Computed values

At the optB86b-vdW on r2SCAN geometries level, tungsten impurity atoms dissolved in Ti<sub>2</sub>N (dititanium nitride) (P4<sub>2</sub>/mnm, No. 136) (chemical potentials bounded by the elemental phases or spontaneous vacancy formation, competing compounds not considered) (remark: the same calculation in r2SCAN missed its lab check) shows a Ti-rich equilibrium activation enthalpy of diffusion via V_Ti, with its most stable site as the zero of energy of 7.13 eV and an activation energy for Ti-vacancy-mediated diffusion at equilibrium under N-rich conditions, referenced to the most stable site of 4.96 eV.
According to r2SCAN+rVV10, SiH<sub>4</sub> adsorbed on the clean Si-Co-Si-terminated CoSi<sub>2</sub>(111) surface (undissociated, 0.91 molecules/nm²) (remark: not checked against measurements; at best metastable, as a reacted form is lower in r2SCAN+rVV10) has an adsorption energy (negative if bound) of -0.20 eV.
According to DFT (LDA), the perovskite modification of CaTiO<sub>3</sub> (SG Pnma, σ<sub>ij</sub> = 0, pseudocubic a ≤ b ≤ c) (remark: the same calculation in r2SCAN+rVV10 missed its lab check; the soft mode is very sensitive to the pseudopotentials) has a frequency of the soft mode polarized along a of 101 cm-1, a soft-mode frequency along the b axis of 98 cm-1, a soft phonon frequency for polarization along c of 98 cm-1, a soft-mode fraction of the ionic dielectric constant along a of 0.36, a relative weight of the soft mode in the phonon part of the permittivity (E ∥ b) of 0.52 and a soft-mode fraction of the ionic dielectric constant along c of 0.52.
According to DD-PBE0 on HSE06 geometries, vanadium replacing Zn in B4 zinc monoxide (charge +2, spin 1/2, about Cs symmetry, nucleus: V with 4 O at 1.80 to 1.82 Å, part of the defect and with the most spin) has a local spin population from Voronoi analysis of 0.940 electrons.
At the HSE06 on r2SCAN geometries level, an O atom (bonded to 2 In and 1 Zn; 2.86 Å from the defect) at an O vacancy holding two H (charge 0; as two H on metals; the missing O was bonded to 3 In; nearest metals In at 2.0 Å, In at 2.3 Å, In at 2.8 Å, Zn at 3.5 Å and Zn at 3.6 Å) in amorphous InZnO_x (In/Zn = 1/5) (remark: such values missed their lab check; a learned potential made the glass) shows a NQCC C_Q for ¹⁷O of 5.61 MHz.
According to DFT (r2SCAN), CrB-type niobium monoboride (Cmcm, No. 63) (remark: not checked against measurements) has a Nb-s fraction of the projected DOS at the Fermi energy of 1 %, a Nb p-orbital share of the PDOS at E<sub>F</sub> of 1 %, a percentage Nb d character of the projected density of states at the Fermi level of 88 %, a B-s fraction of the projected DOS at the Fermi energy of 1 % and a B p-orbital share of the PDOS at E<sub>F</sub> of 9 %.
According to ωB97M-V//ωB97X-D3(BJ), bond cleavage in gaseous TaO<sub>2</sub>H⁻ yielding TaO<sub>2</sub>⁻ and a neutral H atom (remark: not checked against measurements) has a dissociation energy (T = 0 K) of 3.02 eV.
At the PBEsol + Boltzmann transport with a constant mean free path level, D019 Mg<sub>0.25</sub>Cd<sub>0.75</sub> (P6<sub>3</sub>/mmc, No. 194) (r2SCAN-relaxed structure) (remark: not checked against measurements) shows a relative resistivity change in a transverse magnetic field (orbital effect, averaged over three axes, B times mean free path of 100 T nm) of 5.4 %, a relative resistivity change in a transverse magnetic field (orbital effect, averaged over three axes, B times mean free path of 1000 T nm) of 110 %, an ordinary (orbital) longitudinal magnetoresistance averaged over three axes at a field–mean-free-path product of 100 T nm of 3.1 % and an ordinary (orbital) longitudinal magnetoresistance averaged over three axes at a field–mean-free-path product of 1000 T nm of 44 %.
According to DFT (PBEsol), a (210) slab of Mo (molybdenum) (Im-3m, No. 229) (vicinal to (110), no surface reconstruction) (remark: not checked against measurements) has an electron work function of 4.18 eV. In the lab, Mo (bcc, Im-3m) shows a work function of 4.3 eV (polycrystal).
According to one-shot HSE06 on r2SCAN+rVV10 orbitals and geometries, an isolated slab with 5 metal-atom layers built from bulk ferroelectric Pca21 HfO<sub>2</sub> in the (111) orientation (bulk P along [001], H<sub>2</sub>O surface density of 6 per 45 Å² on each of the two faces) (remark: not checked against measurements; some molecules are loosely bound and turn easily; sensitive to the arrangement of H; the k-mesh can miss a band edge) has an IP of the P+ surface of 4.92 eV, an ionization potential of the negatively polarized surface of 7.96 eV, an electron affinity χ of the positively poled surface of 0.83 eV, an E<sub>vac</sub> − E<sub>CBM</sub> at the negative polar face of 3.87 eV and a calculated band gap (counting any surface states) of 4.09 eV.
At the r2SCAN+rVV10 level, ZrO<sub>2</sub> in the tetragonal P42/nmc phase with 3.12% magnesium and 6.25% tantalum substitution on the cation sublattice (zero stress, one Zr<sub>29</sub>Ta<sub>2</sub>MgO<sub>64</sub> special quasirandom structure (SQS)) (remark: not checked against measurements) shows a calculated band gap (counting any defect levels) of 4.41 eV.
According to hybrid DFT (HSE06), F on As's site in zinc-blende GaAs (F-43m) (charge +1, spin 1/2, about Cs symmetry, nucleus: Ga with 3 As at 2.40 to 2.42 Å, 4.21 Å from the atom with the most spin) (remark: this charge is never the stable one; the isotropic part lacks core polarization) has a ⁶⁹Ga isotropic hyperfine coupling of 30.7 MHz and an anisotropic part (A∥ − a<sub>iso</sub>)/2 of the ⁶⁹Ga hyperfine interaction of 14.9 MHz.
According to r2SCAN+rVV10, the reaction C2H5S* → C2H5* + S* at a full inhibitor layer of diethyl sulfide (bound by Et2S → C2H5S* + C2H5*; 2.7 per nm²) on bare W(110) surface (in-plane cell area 1.48 nm²) (remark: this method missed its lab check on layers' densities and losses) has an activation barrier of 0.24 eV.
According to PBE0-D3(BJ)//ωB97X-D3(BJ), the pre-reaction complex of the gas-phase protolysis RhCl(CO)<sub>2</sub> + HI → RhI(CO)<sub>2</sub> + HCl (multiplicity = 1) (remark: not checked against measurements) has a relative enthalpy ΔH at 298 K (isolated reactants taken as zero) of -77.3 kJ mol⁻¹.
At the DFT (r2SCAN) level, HfO<sub>2</sub>:Sn (Pca2₁, Sn on 12.5% of cation sites) (zero stress, one Hf<sub>28</sub>Sn<sub>4</sub>O<sub>64</sub> special quasirandom structure (SQS)) (remark: not checked against measurements) shows a lattice parameter a of 5.267 Å, a b of 5.024 Å and a c lattice parameter of 5.066 Å.
At the DFT (r2SCAN) level, an In atom (with a share of the trapped electrons; neighbours O at 2.21, 2.22, 2.25 and 2.36 Å; nearest metal Zn at 2.72 Å; 1.84 Å from the defect) at an O vacancy holding one H (charge -1; as H on metal; the missing O was bonded to 3 In and 1 Zn; nearest metals Zn at 1.8 Å, In at 1.8 Å, In at 2.2 Å, Zn at 2.9 Å and In at 3.2 Å) in amorphous In-Zn oxide (In:Zn = 2:1) (remark: a learned potential made the glass; it may ionize in a larger cell; metals trap two of the electrons, and in HSE06 such forms are almost never as stable as charge +1) shows a change in s-orbital occupation in the atomic sphere relative to the same atom in the defect-free structure of 0.15.